Relaxed structures from a DFT study of these cases:
- HfCl4 adsorbed on a full inhibitor layer of butanethiol (bound by BuSH → C4H9S* + ½ H2; 5.6 per nm²) on bare Cu(110)
- the reaction [C4H9S]* + HfCl4 → Cl* + [C4H9S]HfCl3 at a full inhibitor layer of butanethiol (bound by BuSH → C4H9S* + ½ H2; 5.6 per nm²) on bare Cu(110)
- HfCl4 adsorbed on a full inhibitor layer of butanethiol (bound by BuSH → C4H9S* + ½ H2; 5.6 per nm²), less one molecule per cell, on bare Cu(110)
- the reaction [C4H9S]* + HfCl4 → Cl* + [C4H9S]HfCl3 at a full inhibitor layer of butanethiol (bound by BuSH → C4H9S* + ½ H2; 5.6 per nm²), less one molecule per cell, on bare Cu(110)
- the reaction HfCl4 → HfCl3* + Cl* at a full inhibitor layer of butanethiol (bound by BuSH → C4H9S* + ½ H2; 5.6 per nm²), less one molecule per cell, on bare Cu(110)

They can include metastable forms and reference structures, such as a clean host or a free molecule. Learned potentials proposed many of the starting structures, and made any amorphous part.

A slab (C24Cl4Cu72H54HfS6), relaxed in r2SCAN+rVV10 with the first 24 atoms held:
161
Lattice="10.07 0 0 0 10.6809 0 0 0 30" pbc="T T F"
Cu 1.259 1.78 6
Cu 3.776 1.78 6
Cu 6.294 1.78 6
Cu 8.811 1.78 6
Cu 1.259 5.34 6
Cu 3.776 5.34 6
Cu 6.294 5.34 6
Cu 8.811 5.34 6
Cu 1.259 8.901 6
Cu 3.776 8.901 6
Cu 6.294 8.901 6
Cu 8.811 8.901 6
Cu 0 0 7.259
Cu 2.518 0 7.259
Cu 5.035 0 7.259
Cu 7.552 0 7.259
Cu 0 3.56 7.259
Cu 2.518 3.56 7.259
Cu 5.035 3.56 7.259
Cu 7.552 3.56 7.259
Cu 0 7.121 7.259
Cu 2.518 7.121 7.259
Cu 5.035 7.121 7.259
Cu 7.552 7.121 7.259
Cu 1.257 1.774 8.495
Cu 3.781 1.774 8.483
Cu 6.291 1.774 8.496
Cu 8.815 1.774 8.482
Cu 1.268 5.345 8.485
Cu 6.302 5.345 8.487
Cu 3.77 5.351 8.503
Cu 8.804 5.351 8.502
Cu 1.252 8.902 8.519
Cu 3.781 8.895 8.496
Cu 6.286 8.902 8.519
Cu 8.815 8.896 8.496
Cu 0.002 3.556 9.748
Cu 2.522 3.565 9.786
Cu 5.037 3.555 9.751
Cu 7.555 3.565 9.787
Cu 0.005 7.134 9.787
Cu 2.51 7.127 9.792
Cu 5.04 7.133 9.79
Cu 7.545 7.127 9.792
Cu 2.514 10.668 9.755
Cu 5.034 10.669 9.815
Cu 7.549 10.668 9.756
Cu 10.068 10.67 9.811
Cu 1.281 1.788 11.01
Cu 3.757 1.789 10.961
Cu 6.314 1.786 11.014
Cu 8.791 1.79 10.958
Cu 1.22 5.315 10.976
Cu 3.827 5.335 11.014
Cu 6.255 5.314 10.98
Cu 8.861 5.335 11.011
Cu 3.744 8.886 11.026
Cu 8.778 8.886 11.024
Cu 1.269 8.92 11.095
Cu 6.304 8.918 11.097
Cu 2.535 0.044 12.166
Cu 7.569 0.042 12.167
Cu 0.024 3.497 12.229
Cu 5.06 3.496 12.236
Cu 2.54 3.632 12.307
Cu 7.576 3.633 12.313
Cu 2.546 6.998 12.253
Cu 7.58 6.996 12.254
Cu 0.029 7.142 12.272
Cu 5.064 7.145 12.279
Cu 5.033 0.046 12.386
Cu 10.065 0.059 12.376
S 4.398 1.908 13.691
S 9.405 1.919 13.683
S 0.077 8.86 13.732
S 2.244 5.347 13.776
S 7.272 5.349 13.782
S 5.118 8.848 13.759
H 7.456 8.442 14.302
H 2.422 8.497 14.282
H 4.505 4.934 14.57
H 9.529 4.914 14.57
C 1.568 8.924 14.815
C 6.618 8.902 14.832
H 1.426 1.602 14.857
H 6.475 1.551 14.881
C 3.608 5.37 15.018
C 8.644 5.376 15.015
H 1.79 9.982 14.989
H 6.868 9.959 14.976
C 5.492 1.927 15.181
C 0.44 1.964 15.164
H 3.823 6.422 15.223
H 8.881 6.428 15.192
H 0.551 3.015 15.441
H 5.617 2.976 15.463
H 1.137 7.136 15.91
H 4.699 0.089 15.958
H 9.764 0.115 15.962
H 3.006 3.575 16.02
H 6.143 7.16 15.986
H 8.026 3.617 16.071
C 1.321 8.197 16.122
C 6.374 8.218 16.164
C 4.881 1.113 16.306
C 9.928 1.145 16.301
C 3.18 4.629 16.271
C 8.217 4.675 16.291
H 3.896 1.528 16.553
H 8.939 1.54 16.561
H 2.214 5.025 16.606
H 7.262 5.096 16.627
H 3.394 7.935 16.635
H 8.437 7.858 16.641
H 0.409 8.587 16.587
H 5.49 8.656 16.641
H 5.149 4.32 17.093
H 0.128 4.381 17.089
C 2.486 8.337 17.095
C 7.57 8.337 17.104
H 7.837 9.394 17.219
H 6.729 0.658 17.309
H 1.741 0.763 17.267
H 2.684 9.399 17.279
C 4.184 4.728 17.415
C 9.238 4.793 17.419
C 0.754 1.156 17.536
C 5.755 1.095 17.557
H 9.421 5.852 17.635
H 4.368 5.782 17.655
H 5.956 2.125 17.875
H 0.917 2.191 17.857
H 1.981 6.573 18.259
H 3.477 2.944 18.42
H 7.006 6.674 18.378
C 2.21 7.63 18.413
H 0.026 9.982 18.392
H 4.921 9.963 18.414
H 8.592 3.019 18.482
C 7.302 7.723 18.471
C 0.17 0.344 18.685
C 5.114 0.319 18.701
C 3.699 3.988 18.655
C 8.778 4.077 18.682
H 1.361 8.08 18.932
H 9.265 0.736 18.985
H 4.155 0.76 18.987
H 2.781 4.437 19.045
H 6.492 8.246 18.983
H 7.846 4.509 19.059
H 3.087 7.685 19.069
H 8.184 7.764 19.115
H 4.442 4.001 19.455
H 9.521 4.142 19.479
H 5.751 0.306 19.588
H 0.821 0.359 19.561
Cl 4.955 6.568 21.081
Cl 1.174 6.15 21.401
Cl 2.765 9.637 21.498
Hf 3.016 7.402 22.006
Cl 3.224 7.239 24.287

A slab (C24Cl4Cu72H54HfS6), relaxed in r2SCAN+rVV10 with the first 24 atoms held:
161
Lattice="10.07 0 0 0 10.6809 0 0 0 30" pbc="T T F"
Cu 1.259 1.78 6
Cu 3.776 1.78 6
Cu 6.294 1.78 6
Cu 8.811 1.78 6
Cu 1.259 5.34 6
Cu 3.776 5.34 6
Cu 6.294 5.34 6
Cu 8.811 5.34 6
Cu 1.259 8.901 6
Cu 3.776 8.901 6
Cu 6.294 8.901 6
Cu 8.811 8.901 6
Cu 0 0 7.259
Cu 2.518 0 7.259
Cu 5.035 0 7.259
Cu 7.552 0 7.259
Cu 0 3.56 7.259
Cu 2.518 3.56 7.259
Cu 5.035 3.56 7.259
Cu 7.552 3.56 7.259
Cu 0 7.121 7.259
Cu 2.518 7.121 7.259
Cu 5.035 7.121 7.259
Cu 7.552 7.121 7.259
Cu 1.259 1.772 8.488
Cu 3.768 1.775 8.528
Cu 6.292 1.774 8.495
Cu 8.809 1.782 8.474
Cu 1.266 5.341 8.482
Cu 3.77 5.343 8.496
Cu 6.297 5.336 8.477
Cu 8.81 5.344 8.496
Cu 1.252 8.909 8.509
Cu 3.781 8.903 8.487
Cu 6.286 8.909 8.504
Cu 8.82 8.894 8.492
Cu 2.52 0.005 9.788
Cu 5.022 0.007 9.797
Cu 2.518 3.549 9.802
Cu 5.024 3.543 9.751
Cu 0.005 3.559 9.75
Cu 7.546 3.562 9.8
Cu 0.01 7.128 9.81
Cu 2.497 7.124 9.76
Cu 5.037 7.134 9.779
Cu 7.56 7.119 9.761
Cu 7.548 10.675 9.761
Cu 10.062 10.669 9.79
Cu 8.788 1.788 10.925
Cu 6.272 5.351 10.94
Cu 1.248 1.767 10.973
Cu 1.219 5.302 10.98
Cu 8.848 5.33 11.013
Cu 3.797 5.359 10.997
Cu 3.721 8.87 10.98
Cu 6.342 8.882 11.022
Cu 8.784 8.879 11.013
Cu 3.799 1.805 11.118
Cu 6.279 1.781 11.053
Cu 1.26 8.945 11.069
Cu 7.55 0.049 12.212
Cu 10.06 3.488 12.246
Cu 5.067 3.624 12.171
Cu 7.57 7.016 12.241
Cu 2.517 7.055 12.219
Cu 2.543 0.016 12.268
Cu 10.025 0.049 12.338
Cu 0.024 7.158 12.343
Cu 5.046 7.181 12.301
Cu 5.075 10.563 12.258
Cu 2.532 3.643 12.363
Cu 7.54 3.617 12.39
S 8.933 1.97 13.565
S 2.769 1.754 13.671
S 6.861 5.416 13.703
S 1.773 5.474 13.659
S 9.767 8.92 13.744
S 4.753 8.897 13.771
H 5.058 1.355 14.408
H 6.996 8.497 14.631
H 1.952 8.641 14.614
H 3.866 5.228 14.843
C 4.161 1.764 14.887
H 8.924 5.136 14.938
C 1.007 8.991 15.041
H 4.359 2.816 15.122
C 6.072 8.893 15.061
H 0.614 1.808 15.175
C 2.864 5.544 15.151
C 7.917 5.457 15.222
C 9.623 2.046 15.285
H 6.253 9.938 15.328
H 1.134 10.046 15.3
H 7.978 6.503 15.533
H 2.927 6.592 15.452
H 9.544 3.084 15.61
H 8.915 0.09 15.83
H 2.185 3.649 15.89
H 7.218 3.559 15.933
H 3.644 10.61 15.866
H 5.5 7.039 15.975
H 0.501 7.122 15.964
C 3.781 0.984 16.134
C 8.939 1.102 16.254
C 7.31 4.587 16.306
C 2.304 4.675 16.259
C 5.605 8.092 16.264
C 0.587 8.177 16.251
H 7.894 1.402 16.397
H 2.807 1.34 16.494
H 6.286 4.927 16.504
H 1.295 5.022 16.517
H 4.6 8.432 16.543
H 9.652 8.491 16.558
H 5.779 0.748 16.904
H 2.542 7.987 17.139
H 7.529 7.877 17.216
C 4.807 1.115 17.255
H 4.177 4.305 17.251
H 0.634 0.767 17.431
H 9.124 4.244 17.42
C 1.542 8.326 17.431
H 4.953 2.176 17.491
C 3.178 4.676 17.508
C 6.522 8.223 17.474
C 9.668 1.085 17.598
C 8.103 4.595 17.61
H 6.624 9.283 17.731
H 1.644 9.388 17.682
H 3.317 5.704 17.861
H 9.729 2.105 17.995
H 8.201 5.624 17.976
H 7.299 2.706 18.303
H 2.406 2.799 18.274
H 8.956 9.829 18.255
H 4.241 9.981 18.297
H 0.96 6.489 18.428
C 4.394 0.36 18.511
H 5.917 6.384 18.453
C 9.012 0.174 18.625
C 2.577 3.823 18.615
C 7.444 3.724 18.673
C 6.001 7.45 18.679
C 1.07 7.553 18.655
H 7.992 0.499 18.846
H 3.456 0.753 18.913
H 6.46 4.117 18.946
H 1.604 4.222 18.92
H 5.007 7.802 18.969
H 0.097 7.916 18.993
H 5.151 0.438 19.296
H 3.217 3.783 19.499
H 1.769 7.647 19.489
H 6.658 7.558 19.544
H 9.569 0.162 19.564
H 8.044 3.666 19.583
Cl 9.003 6.05 21.16
Cl 0.443 2.61 21.306
Cl 2.616 5.665 21.894
Hf 0.526 4.74 22.183
Cl 0.066 4.638 24.434

A slab (C24Cl4Cu72H54HfS6), relaxed in r2SCAN+rVV10 with the first 24 atoms held:
161
Lattice="10.07 0 0 0 10.6809 0 0 0 30" pbc="T T F"
Cu 1.259 1.78 6
Cu 3.776 1.78 6
Cu 6.294 1.78 6
Cu 8.811 1.78 6
Cu 1.259 5.34 6
Cu 3.776 5.34 6
Cu 6.294 5.34 6
Cu 8.811 5.34 6
Cu 1.259 8.901 6
Cu 3.776 8.901 6
Cu 6.294 8.901 6
Cu 8.811 8.901 6
Cu 0 0 7.259
Cu 2.518 0 7.259
Cu 5.035 0 7.259
Cu 7.552 0 7.259
Cu 0 3.56 7.259
Cu 2.518 3.56 7.259
Cu 5.035 3.56 7.259
Cu 7.552 3.56 7.259
Cu 0 7.121 7.259
Cu 2.518 7.121 7.259
Cu 5.035 7.121 7.259
Cu 7.552 7.121 7.259
Cu 1.26 1.769 8.503
Cu 3.779 1.77 8.505
Cu 6.287 1.776 8.488
Cu 8.815 1.787 8.483
Cu 1.267 5.325 8.479
Cu 3.775 5.333 8.476
Cu 6.291 5.337 8.471
Cu 8.804 5.332 8.478
Cu 1.261 8.919 8.493
Cu 3.778 8.912 8.504
Cu 6.291 8.912 8.508
Cu 8.808 8.911 8.484
Cu 10.068 7.115 9.712
Cu 2.526 0.005 9.809
Cu 5.048 0.017 9.846
Cu 7.543 0.022 9.751
Cu 10.064 0.013 9.794
Cu 0.002 3.547 9.77
Cu 2.514 3.533 9.8
Cu 5.032 3.536 9.763
Cu 7.555 3.546 9.788
Cu 2.522 7.12 9.758
Cu 5.027 7.12 9.778
Cu 7.549 7.117 9.77
Cu 3.768 5.297 10.944
Cu 6.284 5.283 10.931
Cu 1.263 1.806 11.047
Cu 3.746 1.783 11.028
Cu 6.31 1.836 11.026
Cu 8.792 1.777 10.999
Cu 1.243 5.304 10.972
Cu 8.814 5.311 10.963
Cu 1.276 8.891 10.979
Cu 3.81 8.916 11.038
Cu 6.271 8.88 11.022
Cu 8.788 8.894 10.968
Cu 0.03 7.115 12.083
Cu 7.564 0.006 12.182
Cu 2.508 7.054 12.195
Cu 10.04 0 12.252
Cu 10.028 3.528 12.279
Cu 4.981 3.56 12.312
Cu 5.038 6.983 12.255
Cu 7.518 7.028 12.256
Cu 2.477 10.652 12.306
Cu 2.46 3.699 12.395
Cu 5.014 0.168 12.467
Cu 7.492 3.728 12.459
S 6.21 5.409 13.603
S 4.092 1.951 13.692
S 6.505 9.527 13.721
S 8.769 2.492 13.854
Cl 9.19 7.265 14.073
Cl 3.734 7.768 14.054
S 1.111 9.93 14.068
S 1.708 5.069 14.211
H 6.025 1.475 15.041
Hf 1.435 7.505 15.039
H 1.347 1.388 15.064
C 5.142 2.086 15.225
H 6.921 7.024 15.19
H 8.314 9.351 15.249
H 7.658 0.295 15.272
H 5.468 3.126 15.263
H 9.306 4.329 15.338
C 6.729 5.96 15.321
C 7.384 9.921 15.3
H 3.544 4.104 15.403
C 1.437 0.379 15.472
C 9.191 3.254 15.482
H 7.687 5.474 15.488
H 2.479 0.201 15.713
H 0.112 2.866 15.708
C 2.74 4.771 15.712
H 3.227 5.721 15.953
H 4.164 0.607 16.428
H 4.961 6.452 16.439
C 4.4 1.673 16.48
H 3.443 2.194 16.531
H 7.309 3.488 16.507
H 5.402 4.75 16.544
C 5.808 5.763 16.505
H 6.197 8.544 16.464
C 6.598 9.559 16.547
H 9.684 0.672 16.582
H 7.966 1.873 16.592
C 8.241 2.931 16.621
H 5.725 10.204 16.645
C 0.555 0.128 16.685
H 0.287 9.75 16.741
H 1.84 3.189 16.865
C 1.969 4.272 16.922
H 0.971 4.701 16.917
Cl 2.84 8.345 16.872
Cl 0.031 6.973 16.966
H 6.135 1.399 17.715
H 7.058 7.037 17.704
H 8.306 8.943 17.688
C 5.192 1.948 17.752
H 5.468 3.006 17.786
C 6.596 6.05 17.786
C 7.493 9.67 17.78
H 7.978 10.651 17.781
H 7.433 5.353 17.852
C 1.269 0.489 17.985
H 1.49 1.56 18.011
H 9.833 2.679 18.024
C 8.901 3.246 17.964
H 9.198 4.299 17.976
H 2.234 10.662 17.985
C 2.659 4.669 18.221
H 2.846 5.746 18.192
H 3.638 4.188 18.275
H 4.158 0.523 19.021
C 4.438 1.579 19.021
H 4.905 6.654 19.011
H 3.521 2.159 19.122
C 5.762 5.978 19.057
H 6.168 8.565 19.1
C 6.768 9.475 19.103
C 0.498 0.083 19.231
H 7.752 1.896 19.229
C 8.061 2.944 19.197
H 7.157 3.554 19.234
H 5.373 4.972 19.227
H 0.305 9.688 19.224
H 9.606 0.594 19.3
H 6.096 10.306 19.314
H 1.589 3.283 19.525
C 1.842 4.344 19.465
H 0.907 4.909 19.465
H 5.05 1.764 19.907
H 6.362 6.25 19.928
H 7.479 9.405 19.929
H 1.064 0.318 20.135
H 8.634 3.146 20.104
H 2.393 4.606 20.371

A slab (C20ClCu72H45S5), relaxed in r2SCAN+rVV10 with the first 24 atoms held:
143
Lattice="10.07 0 0 0 10.6809 0 0 0 30" pbc="T T F"
Cu 1.259 1.78 6
Cu 3.776 1.78 6
Cu 6.294 1.78 6
Cu 8.811 1.78 6
Cu 1.259 5.34 6
Cu 3.776 5.34 6
Cu 6.294 5.34 6
Cu 8.811 5.34 6
Cu 1.259 8.901 6
Cu 3.776 8.901 6
Cu 6.294 8.901 6
Cu 8.811 8.901 6
Cu 0 0 7.259
Cu 2.518 0 7.259
Cu 5.035 0 7.259
Cu 7.552 0 7.259
Cu 0 3.56 7.259
Cu 2.518 3.56 7.259
Cu 5.035 3.56 7.259
Cu 7.552 3.56 7.259
Cu 0 7.121 7.259
Cu 2.518 7.121 7.259
Cu 5.035 7.121 7.259
Cu 7.552 7.121 7.259
Cu 1.254 1.779 8.493
Cu 3.781 1.771 8.461
Cu 6.296 1.781 8.486
Cu 8.816 1.778 8.481
Cu 1.26 5.347 8.498
Cu 6.3 5.348 8.481
Cu 8.809 5.347 8.503
Cu 3.77 5.362 8.496
Cu 1.249 8.891 8.527
Cu 3.781 8.893 8.503
Cu 6.294 8.896 8.501
Cu 8.816 8.89 8.491
Cu 5.041 3.57 9.729
Cu 2.508 10.657 9.742
Cu 2.515 3.571 9.766
Cu 7.566 3.578 9.792
Cu 10.061 3.57 9.763
Cu 0.01 7.115 9.797
Cu 2.504 7.136 9.812
Cu 5.027 7.127 9.809
Cu 7.56 7.104 9.776
Cu 5.06 10.661 9.821
Cu 7.554 10.667 9.756
Cu 10.06 10.666 9.801
Cu 3.774 1.763 10.878
Cu 1.251 1.778 10.966
Cu 6.324 1.805 10.985
Cu 8.767 1.763 10.971
Cu 3.784 5.319 11.005
Cu 6.256 5.32 10.976
Cu 8.865 5.349 11.046
Cu 6.288 8.847 11.011
Cu 8.789 8.885 10.989
Cu 1.265 5.291 11.076
Cu 1.27 8.937 11.107
Cu 3.784 8.935 11.061
Cu 2.505 0.075 12.157
Cu 0.034 3.49 12.238
Cu 5.043 3.5 12.189
Cu 2.542 7.067 12.246
Cu 7.495 10.674 12.217
Cu 2.551 3.501 12.254
Cu 7.57 3.626 12.326
Cu 0.046 7.128 12.269
Cu 5.04 7.115 12.339
Cu 7.56 7.054 12.267
Cu 10.035 0.089 12.374
Cu 4.932 0.294 12.486
S 6.191 9.384 13.534
S 9.339 1.932 13.681
S 3.985 2.131 13.668
S 7.224 5.374 13.747
S 0.139 8.879 13.674
Cl 3.677 6.487 14.119
H 2.437 8.782 14.474
H 9.468 5.09 14.635
C 1.474 8.991 14.944
H 1.282 1.597 14.968
H 5.984 2.228 14.996
C 8.525 5.462 15.051
H 7.95 9.164 15.125
C 0.28 1.945 15.232
C 4.932 2.409 15.237
C 6.897 9.436 15.242
H 8.657 6.522 15.284
H 1.478 10.029 15.287
H 0.365 2.988 15.547
H 4.817 3.466 15.491
H 6.846 10.473 15.583
H 1.163 7.011 15.695
H 6.102 7.497 15.706
H 9.547 0.078 15.924
H 4.423 0.457 15.967
H 7.988 3.619 16.007
C 1.204 8.033 16.089
C 6.175 8.486 16.175
C 9.713 1.09 16.311
C 4.436 1.491 16.336
C 8.09 4.678 16.275
H 5.145 8.827 16.323
H 0.215 8.248 16.515
H 8.719 1.487 16.551
H 3.399 1.747 16.58
H 7.09 5.014 16.574
H 3.233 7.842 16.743
H 10.049 4.49 17.158
C 2.267 8.112 17.18
H 1.482 0.63 17.322
H 6.326 1.293 17.348
C 9.049 4.834 17.45
H 7.894 7.965 17.353
C 6.888 8.368 17.518
H 2.357 9.146 17.533
C 0.493 1.025 17.576
C 5.294 1.572 17.596
H 9.158 5.898 17.688
H 5.337 2.611 17.944
H 0.658 2.04 17.957
H 1.903 6.15 18.022
H 7.028 9.366 17.952
H 5.95 6.492 18.068
H 9.778 9.819 18.293
C 1.957 7.191 18.352
H 4.709 10.313 18.363
H 8.456 3.011 18.465
C 6.128 7.482 18.496
C 9.928 0.158 18.654
C 4.766 0.669 18.703
C 8.577 4.075 18.683
H 5.153 7.913 18.734
H 0.996 7.444 18.809
H 8.95 0.549 18.948
H 3.76 0.972 19.006
H 7.609 4.453 19.022
H 2.722 7.255 19.128
H 6.675 7.351 19.433
H 0.481 0.108 19.55
H 9.283 4.169 19.51
H 5.406 0.697 19.587

A slab (C20Cl4Cu72H45HfS5), relaxed in r2SCAN+rVV10 with the first 24 atoms held:
147
Lattice="10.07 0 0 0 10.6809 0 0 0 30" pbc="T T F"
Cu 1.259 1.78 6
Cu 3.776 1.78 6
Cu 6.294 1.78 6
Cu 8.811 1.78 6
Cu 1.259 5.34 6
Cu 3.776 5.34 6
Cu 6.294 5.34 6
Cu 8.811 5.34 6
Cu 1.259 8.901 6
Cu 3.776 8.901 6
Cu 6.294 8.901 6
Cu 8.811 8.901 6
Cu 0 0 7.259
Cu 2.518 0 7.259
Cu 5.035 0 7.259
Cu 7.552 0 7.259
Cu 0 3.56 7.259
Cu 2.518 3.56 7.259
Cu 5.035 3.56 7.259
Cu 7.552 3.56 7.259
Cu 0 7.121 7.259
Cu 2.518 7.121 7.259
Cu 5.035 7.121 7.259
Cu 7.552 7.121 7.259
Cu 1.257 1.775 8.499
Cu 3.776 1.773 8.498
Cu 6.293 1.778 8.497
Cu 8.814 1.781 8.488
Cu 1.266 5.341 8.484
Cu 3.769 5.35 8.502
Cu 6.302 5.339 8.488
Cu 8.807 5.339 8.5
Cu 1.253 8.901 8.521
Cu 3.779 8.895 8.496
Cu 6.29 8.907 8.504
Cu 8.817 8.903 8.489
Cu 5.032 3.55 9.74
Cu 7.552 0.006 9.755
Cu 0.006 3.551 9.761
Cu 2.523 3.557 9.774
Cu 7.551 3.561 9.802
Cu 2.497 7.114 9.803
Cu 5.041 7.135 9.774
Cu 7.56 7.119 9.771
Cu 10.067 7.129 9.779
Cu 0.004 10.676 9.806
Cu 2.519 10.676 9.756
Cu 5.03 10.677 9.793
Cu 1.292 1.78 11.026
Cu 8.788 1.788 10.971
Cu 1.204 5.323 10.982
Cu 8.851 5.326 11.022
Cu 3.826 5.365 10.999
Cu 6.265 5.355 10.973
Cu 3.727 8.858 11.002
Cu 6.335 8.891 11.021
Cu 8.785 8.898 11.009
Cu 3.788 1.787 11.078
Cu 6.29 1.788 11.069
Cu 1.27 8.91 11.086
Cu 2.547 0.023 12.164
Cu 7.552 0.033 12.179
Cu 0.01 3.485 12.246
Cu 2.53 3.635 12.234
Cu 5.05 3.56 12.153
Cu 7.584 7.024 12.243
Cu 7.542 3.645 12.344
Cu 2.554 6.949 12.316
Cu 0.029 7.151 12.254
Cu 5.069 7.216 12.291
Cu 5.047 10.627 12.266
Cu 10.062 0.047 12.364
S 9.328 1.895 13.67
S 0.064 8.856 13.726
S 2.354 5.224 13.833
S 7.351 5.408 13.796
S 5.083 8.955 13.78
H 2.435 8.545 14.122
H 4.725 5.122 14.339
H 7.419 8.541 14.294
H 3.615 2.782 14.417
H 9.666 5.103 14.45
C 1.601 8.903 14.734
H 1.378 1.525 14.759
C 6.607 9.056 14.813
C 3.821 4.862 14.895
C 8.781 5.509 14.95
H 6.878 10.116 14.88
H 1.803 9.954 14.967
C 0.409 1.881 15.121
H 8.96 6.575 15.111
H 5.951 3.093 15.151
C 3.83 3.396 15.305
H 4.839 0.845 15.355
H 0.537 2.921 15.433
H 1.219 7.043 15.711
H 3.764 5.52 15.767
H 9.714 0.016 15.866
C 5.157 2.922 15.887
H 3.014 3.202 16.012
C 1.473 8.07 15.992
H 8.394 3.726 16.094
H 6.138 7.396 16.085
H 3.576 7.715 16.143
C 9.942 1.019 16.246
C 5.097 1.442 16.237
C 6.376 8.463 16.191
C 8.521 4.802 16.267
H 6.048 1.071 16.625
H 8.99 1.435 16.602
H 8.474 8.224 16.605
H 0.648 8.449 16.606
H 7.577 5.157 16.698
H 5.504 8.938 16.654
H 5.422 3.519 16.768
H 0.541 4.753 16.786
C 2.77 8.07 16.792
H 4.316 1.24 16.982
H 1.787 0.46 17.057
C 7.588 8.64 17.099
H 3.037 9.099 17.057
C 9.663 5.057 17.249
H 7.788 9.711 17.223
C 0.859 0.929 17.408
H 9.749 6.136 17.418
H 1.133 1.941 17.724
H 2.435 6.179 17.796
C 2.688 7.213 18.046
H 0.062 9.806 18.309
H 9.423 3.263 18.445
H 7.219 6.916 18.361
C 7.392 7.991 18.462
C 0.301 0.153 18.593
C 9.483 4.346 18.581
H 3.638 7.203 18.587
H 1.918 7.584 18.729
H 9.452 0.613 18.964
H 6.527 8.418 18.975
Cl 3.32 3.357 19.069
H 8.561 4.665 19.073
H 8.265 8.129 19.105
H 0.244 4.552 19.258
H 1.014 0.111 19.419
Cl 6.864 2.032 19.351
Cl 3.971 10.288 19.536
Hf 4.679 1.748 20.012
Cl 4.592 2.016 22.292

A slab (C20Cl4Cu72H45HfS5), relaxed in r2SCAN+rVV10 with the first 24 atoms held:
147
Lattice="10.07 0 0 0 10.6809 0 0 0 30" pbc="T T F"
Cu 1.259 1.78 6
Cu 3.776 1.78 6
Cu 6.294 1.78 6
Cu 8.811 1.78 6
Cu 1.259 5.34 6
Cu 3.776 5.34 6
Cu 6.294 5.34 6
Cu 8.811 5.34 6
Cu 1.259 8.901 6
Cu 3.776 8.901 6
Cu 6.294 8.901 6
Cu 8.811 8.901 6
Cu 0 0 7.259
Cu 2.518 0 7.259
Cu 5.035 0 7.259
Cu 7.552 0 7.259
Cu 0 3.56 7.259
Cu 2.518 3.56 7.259
Cu 5.035 3.56 7.259
Cu 7.552 3.56 7.259
Cu 0 7.121 7.259
Cu 2.518 7.121 7.259
Cu 5.035 7.121 7.259
Cu 7.552 7.121 7.259
Cu 1.257 1.775 8.497
Cu 3.775 1.773 8.499
Cu 6.292 1.777 8.496
Cu 8.813 1.78 8.486
Cu 1.266 5.342 8.481
Cu 6.302 5.339 8.489
Cu 8.806 5.34 8.499
Cu 3.768 5.351 8.502
Cu 1.253 8.9 8.52
Cu 3.778 8.894 8.497
Cu 6.289 8.907 8.506
Cu 8.817 8.903 8.488
Cu 5.032 3.551 9.739
Cu 7.549 0.005 9.757
Cu 0.005 3.552 9.755
Cu 2.522 3.559 9.772
Cu 7.551 3.561 9.805
Cu 2.496 7.114 9.803
Cu 5.042 7.135 9.778
Cu 7.558 7.121 9.772
Cu 10.065 7.13 9.78
Cu 0.003 10.676 9.801
Cu 2.517 10.674 9.756
Cu 5.028 10.677 9.791
Cu 1.292 1.78 11.023
Cu 8.79 1.788 10.965
Cu 1.202 5.324 10.979
Cu 8.85 5.329 11.02
Cu 3.829 5.363 10.998
Cu 6.269 5.352 10.977
Cu 3.725 8.857 11.003
Cu 6.333 8.894 11.031
Cu 8.781 8.899 11.006
Cu 3.787 1.79 11.075
Cu 6.29 1.788 11.065
Cu 1.268 8.909 11.086
Cu 2.545 0.027 12.163
Cu 7.553 0.037 12.185
Cu 0.011 3.491 12.239
Cu 2.531 3.636 12.231
Cu 5.053 3.556 12.153
Cu 7.582 7.025 12.241
Cu 2.549 6.942 12.314
Cu 0.024 7.154 12.257
Cu 5.066 7.212 12.296
Cu 5.043 10.633 12.265
Cu 10.06 0.048 12.356
Cu 7.548 3.64 12.36
S 9.278 1.902 13.645
S 0.052 8.866 13.726
S 2.329 5.22 13.835
S 7.321 5.415 13.8
S 5.07 8.96 13.777
H 2.421 8.561 14.147
H 7.399 8.532 14.319
H 3.606 2.779 14.417
H 4.691 5.132 14.385
H 9.63 5.105 14.474
H 1.312 1.56 14.77
C 1.58 8.91 14.752
C 6.585 9.057 14.825
C 3.779 4.858 14.92
H 6.862 10.115 14.89
C 8.743 5.518 14.963
H 1.772 9.959 15
C 0.335 1.904 15.118
H 8.928 6.585 15.119
H 5.919 3.109 15.217
C 3.791 3.388 15.316
H 4.828 0.848 15.371
H 0.445 2.945 15.43
H 1.194 7.038 15.707
H 3.697 5.505 15.798
H 9.667 0.027 15.859
C 5.107 2.923 15.93
H 2.958 3.18 15.999
C 1.44 8.064 16.001
H 8.323 3.748 16.114
H 6.074 7.412 16.1
C 9.865 1.036 16.237
H 3.542 7.718 16.172
C 6.334 8.473 16.204
C 5.054 1.439 16.265
C 8.466 4.822 16.283
H 8.899 1.434 16.574
H 8.422 8.186 16.632
H 0.605 8.432 16.608
H 5.998 1.075 16.678
H 7.526 5.195 16.706
H 5.469 8.968 16.659
H 5.342 3.515 16.823
H 0.481 4.729 16.823
C 2.727 8.063 16.815
H 4.256 1.222 16.987
H 1.713 0.538 17.08
C 7.545 8.629 17.117
H 2.984 9.092 17.093
H 7.771 9.695 17.233
C 9.605 5.059 17.273
C 0.765 0.977 17.415
H 9.715 6.137 17.436
H 1.001 1.997 17.735
H 2.389 6.162 17.798
C 2.636 7.194 18.061
H 0.034 9.823 18.314
H 7.12 6.927 18.392
H 9.299 3.281 18.477
C 7.328 7.997 18.485
C 0.215 0.183 18.592
C 9.392 4.361 18.607
H 3.579 7.182 18.612
H 1.856 7.554 18.739
H 9.334 0.6 18.934
H 6.476 8.455 18.995
Cl 3.224 3.357 19.086
H 8.476 4.712 19.09
H 8.204 8.112 19.127
H 0.153 4.545 19.292
H 0.905 0.185 19.437
Cl 6.765 2.047 19.431
Cl 3.876 10.297 19.573
Hf 4.571 1.759 20.06
Cl 4.447 2.037 22.337
